Calculated properties

Task: estimate the r2SCAN result for AgGeO5As (space group C2/c).
Answer: phonon contribution to the Helmholtz free energy (T = 50 K) 70 meV/atom, phonon contribution to the Helmholtz free energy (T = 100 K) 68 meV/atom, phonon contribution to the Helmholtz free energy (T = 200 K) 58 meV/atom, phonon contribution to the Helmholtz free energy (T = 298 K) 41 meV/atom, phonon contribution to the Helmholtz free energy (T = 600 K) -47 meV/atom and phonon contribution to the Helmholtz free energy (T = 1000 K) -219 meV/atom

Q: What does HSE06 with spin–orbit coupling give for holes in Rb3IO5 (space group Cmcm) (remark: The holes are so heavy that they may hop rather than move in bands, which the calculation assumes)?
A: The thermopower at 300 K for a doping level of 1e+18 cm⁻³ is 762 uV/K, the thermopower at 300 K for a doping level of 1e+19 cm⁻³ is 564 uV/K, the thermopower at 300 K for a doping level of 1e+20 cm⁻³ is 366 uV/K and the thermopower at 300 K for a doping level of 1e+21 cm⁻³ is 174 uV/K.

Q: What does r²SCAN with spin–orbit coupling give for conduction electrons in Cu2Ba2O5 (space group Pna2_1) (remark: The undoped crystal's own electrons and holes change the coefficient by 10 μV/K or more up to 10¹⁸ per cm³ at 900 K, and the second set's often at heavier doping and lower temperature too. Those values hang on the gap, and on giving electrons and holes the same relaxation time. r2SCAN usually makes a gap too narrow. HSE06 gives these bands a gap of 2.54 eV; The electrons are so heavy that they may hop rather than move in bands, which the calculation assumes)?
A: The thermopower at 900 K for a doping level of 1e+18 cm⁻³ is -636 uV/K, the thermopower at 900 K for a doping level of 1e+19 cm⁻³ is -624 uV/K, the thermopower at 900 K for a doping level of 1e+20 cm⁻³ is -430 uV/K and the thermopower at 900 K for a doping level of 1e+21 cm⁻³ is -232 uV/K.

Task: estimate the PBEsol+U result for Nb3CaO8 (space group Cm) (remark: signs depend on the cell's orientation).
Answer: e11 0.51 C/m2, e12 0.11 C/m2, e13 0.59 C/m2, e15 -0.21 C/m2, e24 -1.48 C/m2 and e26 0.18 C/m2